| Formula | Symmetry | System | Theory | Shortest He-Al distance [Å] | Shortest He-Ni distance [Å] | Distance of He from the nearest ideal Al site (a vacated one) [Å] | Length of He's hop [Å] |
|---|---|---|---|---|---|---|---|
| Al$_{3}$Ni$_{2}$ | P$\bar{3}$m1, #164 | interstitial He (He$_{\mathrm{i}}$) diffusion, at the highest saddle for in-plane diffusion in (001), He coordinated by 2 Al and 2 Ni, host Al displaced off lattice sites | r2SCAN meta-GGA | 1.82 | 2.08 | 1.14 | 4.00 |